Task: estimate the DFT-LDA result for polar Pca2₁ HfO$_2$ with cation-site fractions of 6.25% Y and 6.25% V (fully relaxed (zero stress), one Hf$_{28}$Y$_2$V$_2$O$_{64}$ SQS realization, single ferroelectric domain, Voigt axes 1 ∥ long lattice vector and 3 ∥ P counted from fluorite) (remark: not checked against measurements).
Answer: elastic constant C44 80 GPa, elastic constant C55 67 GPa and elastic constant C66 110 GPa

Q: What does HSE06 hybrid DFT give for polar orthorhombic ZrO$_2$ (space group 29) with cation-site Pr at 12.5% and compensating O vacancies on 3.12% of the O sublattice (fully relaxed (zero stress), one Zr$_{28}$Pr$_4$O$_{62}$ SQS realization, single ferroelectric domain, Voigt axes 1 ∥ long lattice vector and 3 ∥ P counted from fluorite) (remark: not checked against measurements; the polar phase is strongly distorted)?
A: The elastic constant C44 is 68 GPa, the elastic constant C55 is 53 GPa and the elastic constant C66 is 74 GPa.

Task: estimate the DFT (PBEsol) result for orthorhombic Pca2₁ ZrO$_2$ with Ce on 12.5% of cation sites, the dopants ordered in consecutive neighbouring cation planes perpendicular to the polar phase's a axis (σ = 0, Zr$_{28}$Ce$_4$O$_{64}$ simulation cell, monodomain, direction 1 = longest axis, direction 3 = +P defined from the fluorite structure) (remark: not checked against measurements).
Answer: elastic constant C44 78 GPa, elastic constant C55 76 GPa and elastic constant C66 108 GPa

Q: What does DFT (PBEsol) give for polar Pca2₁ ZrO$_2$ with cation-site fractions of 3.12% Si and 3.12% Ti (fully relaxed (zero stress), one Zr$_{30}$SiTiO$_{64}$ SQS realization, single ferroelectric domain, Voigt axes 1 ∥ long lattice vector and 3 ∥ P counted from fluorite) (remark: not checked against measurements; the polar phase is strongly distorted)?
A: The elastic constant C44 is 67 GPa, the elastic constant C55 is 46 GPa and the elastic constant C66 is 75 GPa.

Q: What does r2SCAN meta-GGA give for polar o-phase HfO$_2$ (Pca2_1) doped with Mg on 3.12% of cation sites, with 1.56% of the O sites vacant for charge compensation and a further 1.56% vacant uncompensated (fully relaxed (zero stress), one Hf$_{31}$MgO$_{62}$ SQS realization, single ferroelectric domain, Voigt axes 1 ∥ long lattice vector and 3 ∥ P counted from fluorite) (remark: not checked against measurements)?
A: The elastic constant C44 is 89 GPa, the elastic constant C55 is 83 GPa and the elastic constant C66 is 123 GPa.

Task: estimate the HSE06 hybrid DFT result for polar Pca2₁ Hf$_{0.5}$Zr$_{0.5}$O$_2$ with cation-site fractions of 6.25% Y and 6.25% P (fully relaxed (zero stress), one Hf$_{14}$Zr$_{14}$Y$_2$P$_2$O$_{64}$ SQS realization, single ferroelectric domain, Voigt axes 1 ∥ long lattice vector and 3 ∥ P counted from fluorite) (remark: not checked against measurements).
Answer: elastic constant C44 77 GPa, elastic constant C55 54 GPa and elastic constant C66 87 GPa

Q: What does r²SCAN+rVV10 give for Sc- and H-doped o-HfO$_2$ (Pca2₁), Sc on 6.25% of cation sites and H on 3.12% of anion sites (fully relaxed (zero stress), one Hf$_{30}$Sc$_2$O$_{62}$H$_2$ SQS realization, single ferroelectric domain, Voigt axes 1 ∥ long lattice vector and 3 ∥ P counted from fluorite) (remark: not checked against measurements)?
A: The elastic constant C44 is 93 GPa, the elastic constant C55 is 95 GPa and the elastic constant C66 is 134 GPa.

Task: estimate the r²SCAN+rVV10 result for polar orthorhombic (Pca21) ZrO2 with Y on 3.12% of the cation sites, Gd on 3.12% of the cation sites and compensating vacancies on 1.56% of the O sites (stress-free, one quasi-random Zr30YGdO63 cell, single domain, axis 1 the long one and 3 along the polarization as counted from fluorite) (remark: not checked against measurements).
Answer: elastic constant C44 82 GPa, elastic constant C55 77 GPa and elastic constant C66 111 GPa